Calculated properties

- Ru(0001), with a quarter layer of O in hcp hollows (2×2), surface Ru atom (bonded to H and 9 Ru; 1.2 Å below the adsorbate-free surface's top heavy atom; one of 3 alike) beside intact adsorbed Al(NMe2)3, coverage 0.99 per nm²: RPBE ΔSCF on r²SCAN+rVV10 geometries (remark: its lab check passed, but had no case like this) binding energy Eb of the ruthenium 3d5/2 level with respect to the Fermi energy after calibration to one experimental line 279.61 eV, binding energy offset of the ruthenium 3d5/2 photoemission peak from the substrate's own peak -0.39 eV